compound, space group, case, functional, remark, result
NiAs-type AlAs, No. 194, -, HSE06, -, electronic DOS in a window of about ±0.4 eV centered on the Fermi energy 0.148 states/eV per atom
WPd5Cu4, No. 123, "neutral Cu vacancy (site 2 of 2), 40-atom cell", PBEsol, -, electronic DOS in a window of about ±0.4 eV centered on the Fermi energy 0.815 states/eV per atom
MgPtAgGa, F-43m, "In substituting for Mg, 1 in 8", HISS, -, electronic DOS in a window of about ±0.4 eV centered on the Fermi energy 0.263 states/eV per atom
Ni5Al3, No. 65, "substitutional As on the Al site (next to 4 Al and 8 Ni), 1 in 12", optB88-vdW, -, electronic DOS in a window of about ±0.4 eV centered on the Fermi energy 0.491 states/eV per atom
CaCu2O3, Pmmn, "Co substituting for Ca, 1 in 8", HSE06, doubtful: the cell isn't fully relaxed, electronic DOS in a window of about ±0.4 eV centered on the Fermi energy 0.000 states/eV per atom; total spin moment m_s of the cell 5 μB; largest on-site spin moment 2.633 μB
InGa5N3PAs2, No. 8, -, MS-B86bl, -, electronic DOS in a window of about ±0.4 eV centered on the Fermi energy 0.124 states/eV per atom
Zr2RhNiCu2In2, No. 115, "neutral Ni vacancy, 32-atom cell", PBEsol, -, electronic DOS in a window of about ±0.4 eV centered on the Fermi energy 0.582 states/eV per atom
Mg2RuIn, No. 194, -, MS-B86bl, -, electronic DOS in a window of about ±0.4 eV centered on the Fermi energy 0.529 states/eV per atom
Sr2CaZn9, No. 12, "neutral Sr vacancy, 36-atom cell", TASK, -, electronic DOS in a window of about ±0.4 eV centered on the Fermi energy 0.398 states/eV per atom
SrCa3Zn2, No. 99, -, HSE03, -, electronic DOS in a window of about ±0.4 eV centered on the Fermi energy 0.742 states/eV per atom
Nb3Si2, No. 127, "substitutional Rh on the Si site, 1 in 12", r²SCAN+SOC, -, electronic DOS in a window of about ±0.4 eV centered on the Fermi energy 0.476 states/eV per atom
Sn3Si7, No. 44, "neutral Sn vacancy (site 2 of 3), 30-atom cell", HISS, -, electronic DOS in a window of about ±0.4 eV centered on the Fermi energy 0.062 states/eV per atom
Ti3TaNb2Ru6, P-3m1, "neutral Ti-on-Nb antisite, 36-atom cell", HSE06, -, electronic DOS in a window of about ±0.4 eV centered on the Fermi energy 0.647 states/eV per atom
SnGe7, No. 12, "neutral native Ge interstitial, 32-atom cell", GFN1-xTB (tight binding), -, electronic DOS in a window of about ±0.4 eV centered on the Fermi energy 0.192 states/eV per atom
Co2AgCu2, No. 156, "substitutional Zn on the Co site (site 4 of 4), 25% Zn", vdW-DF-cx, -, electronic DOS in a window of about ±0.4 eV centered on the Fermi energy 0.601 states/eV per atom; spin polarization near E_F -36.50 %; total spin moment m_s of the cell 4.575 μB; largest on-site spin moment 1.548 μB
HfZr3Mo2Ge4, Amm2, -, v2-sregTM, -, electronic DOS in a window of about ±0.4 eV centered on the Fermi energy 0.365 states/eV per atom
1T-NbSe2, No. 164, -, r²SCAN+rVV10, -, electronic DOS in a window of about ±0.4 eV centered on the Fermi energy 0.529 states/eV per atom
W5Ge4Si6, No. 107, -, SCAN, -, electronic DOS in a window of about ±0.4 eV centered on the Fermi energy 0.144 states/eV per atom
BaYCu2Ge2, No. 164, -, optB88-vdW, -, electronic DOS in a window of about ±0.4 eV centered on the Fermi energy 0.448 states/eV per atom
L12 NbRu3, No. 221, "substitutional Zr on the Nb site, 25% Zr", WC, -, electronic DOS in a window of about ±0.4 eV centered on the Fermi energy 1.133 states/eV per atom
PtAu, P4/nmm, -, r²SCAN+rVV10, -, electronic DOS in a window of about ±0.4 eV centered on the Fermi energy 0.793 states/eV per atom
BaCa3Al8, No. 8, -, HSE06, -, electronic DOS in a window of about ±0.4 eV centered on the Fermi energy 0.432 states/eV per atom
In6Se3S2, No. 12, -, MS-PBEl, -, electronic DOS in a window of about ±0.4 eV centered on the Fermi energy 0.206 states/eV per atom
PtIn6, No. 123, "substitutional Fe on the Pt site, 1 in 4", LDA, -, electronic DOS in a window of about ±0.4 eV centered on the Fermi energy 0.498 states/eV per atom; spin polarization near E_F -6.46 %; total spin moment m_s of the cell 1.736 μB; largest on-site spin moment 1.722 μB